Simulation summary

RuO4 adsorbed on Ru(0001) precovered with 7.9 H per nm², 1.02 nm² cell / rev-vdW-DF2 (remark: an adsorbed state may be short-lived; it may split as it lands) / nearest-neighbour distance from adsorbate Ru to surface Ru: 2.46 Å / shortest O–Ru bond length between adsorbate and surface: 1.93 Å / largest Ru-O bond length inside the adsorbate: 2.15 Å